* NbFeBa2O6 (P4/mmm, no. 123): DFT-r2SCAN (remark: not the ground state) density of states within about 0.4 eV of the Fermi level 0.138 states/eV per atom, spin polarisation near the Fermi level -52.09 %, largest spin moment on one atom 3.928 μB
* Y5Zr3N8 (R-3m), neutral Y vacancy (site 2 of 3), 32-atom cell: vdW-DF2 density of states within about 0.4 eV of the Fermi level 0.138 states/eV per atom
* TaZrHfSe6 (R3, no. 146): rev-vdW-DF2 density of states within about 0.4 eV of the Fermi level 0.388 states/eV per atom, energy of mixing from Zr2TaSe6 and Hf2TaSe6 in the R-3 structure -0.143 meV/atom
* HfTe4 (C2/c): DFT-PBEsol density of states within about 0.4 eV of the Fermi level 0.273 states/eV per atom
* ordered Sn0.4Si0.6 (Cm, no. 8), neutral V_Si defect (site 2 of 6), 30-site supercell: r²SCAN+SOC (remark: doubtful: a label or description may not fit the structure that was computed) density of states within about 0.4 eV of the Fermi level 0.161 states/eV per atom
* Ga2In5Sb7 (F222, no. 22), Cd_In defect (site 2 of 3), x_Cd = 20%: MS1 density of states within about 0.4 eV of the Fermi level 0.415 states/eV per atom
* Sn3AlZn4Ca2 (C222, no. 21): DFT-PBEsol (remark: doubtful: it relaxed to a cell whose proportions differ from the given one's by over 8%) density of states within about 0.4 eV of the Fermi level 0.278 states/eV per atom, highest zone-centre vibration of the computed cell 261.2 cm⁻¹, energy of mixing from CaZn2Al2 and CaZn2Sn2 in the I4/mmm structure 5.618 meV/atom
* GaIrY (Pnma, no. 62): DFT (LDA) density of states within about 0.4 eV of the Fermi level 0.602 states/eV per atom
* Sr3Au2Al7 (C2/m): HSEsol density of states within about 0.4 eV of the Fermi level 0.354 states/eV per atom
* L12 Ru3Nb, Rh_Nb defect, 1/8 substitution: BEEF-vdW density of states within about 0.4 eV of the Fermi level 1.074 states/eV per atom
* ZnPtIrMg (F-43m, no. 216), Pd_Pt defect, 1/8 substitution: BEEF-vdW density of states within about 0.4 eV of the Fermi level 0.318 states/eV per atom
* Al3Pd2Nb (P4/mmm, no. 123), Nb-site vanadium, 1/4 substitution: DFT-HSE06 density of states within about 0.4 eV of the Fermi level 0.282 states/eV per atom
* PtRhYSi2 (I-4m2, no. 119), neutral O_i defect, 25-site supercell: r²SCAN+D3(BJ) density of states within about 0.4 eV of the Fermi level 0.459 states/eV per atom
* AlRu4Sc2Mg (P4/mmm, no. 123), neutral V_Ru defect, 32-site supercell: HSE12s density of states within about 0.4 eV of the Fermi level 0.595 states/eV per atom
* Nb2HfK3O9 (P-3m1, no. 164), neutral V_K defect (site 1 of 2), 30-site supercell: DFT-r2SCAN density of states within about 0.4 eV of the Fermi level 0.462 states/eV per atom
* W2TiHfAs4 (Cm, no. 8): LAK density of states within about 0.4 eV of the Fermi level 0.373 states/eV per atom
* FeCoScGe2 (I-4m2, no. 119), Zn_Fe defect, 1/5 substitution: r²SCAN+rVV10 density of states within about 0.4 eV of the Fermi level 0.645 states/eV per atom
* Al2Au4ScCa (R-3m, no. 166), Ga_Al defect, 1/8 substitution: SOGGA density of states within about 0.4 eV of the Fermi level 0.411 states/eV per atom
* C14 Laves phase Tc2Sc, neutral V_Tc defect (6-fold site), 36-site supercell: DFT-r2SCAN density of states within about 0.4 eV of the Fermi level 0.890 states/eV per atom
* Mg2HfIn (P4/mmm), W substituting for Hf, 1 in 8: BEEF-vdW density of states within about 0.4 eV of the Fermi level 0.454 states/eV per atom
* hP12-WB2, Y_W defect, x_Y = 6.25%: DFT-PBEsol density of states within about 0.4 eV of the Fermi level 0.262 states/eV per atom
* Ca3Ga2Ge2 (Immm), neutral Ge vacancy, 35-atom cell: DFT-HSE06 density of states within about 0.4 eV of the Fermi level 0.274 states/eV per atom
* SnPdPtRh (Pmmm, no. 47), neutral Sn_Rh defect, 32-site supercell: DFT-r2SCAN density of states within about 0.4 eV of the Fermi level 0.548 states/eV per atom
* Sc4ZrNi2Bi (Fmmm), Pb substituting for Bi, 1 in 4: optPBE-vdW density of states within about 0.4 eV of the Fermi level 1.135 states/eV per atom